First-principles data

PET-OMAD-S (machine-learned potential) run on Ba2SrCu3O6 (C2/m), +1.6% biaxial strain in the (100) plane finished: cell volume per atom = 14.5 Å³/atom